First-principles data

With r2SCAN, we obtain for Sn2Ca4S3O5 (Pm, monoclinic) (ε_biax = -0.5% in the (001) plane) (remark: doubtful) a harmonic mean of the directional hole effective masses of 0.860 m0. Calculations on TiSnSe3Te (Cm, monoclinic) with r²SCAN+rVV10 yield a density ρ of 5.580 g cm⁻³, an average nearest-neighbor distance ⟨d_NN⟩ of 2.626 Å, a unit-cell parameter a of 14.41 Å, a unit-cell parameter b of 3.686 Å, a unit-cell edge length c of 6.716 Å and a conventional unit-cell parameter β of 117.6 °. With HSE06+D3, we obtain for C7H4Cl2O (P21) (-3% biaxial strain in the (001) plane) a computed direct gap E_g,dir of 3.771 eV, a strain energy per atom of 1.148 meV per atom and an average in-plane stress (σ_xx + σ_yy)/2 (tensile > 0) of -0.385 GPa. Calculations on Al6Cu3Co (P3m1, trigonal) with AM05 yield an average DOS within approximately ±0.2 eV of the Fermi level of 0.193 states/eV per atom.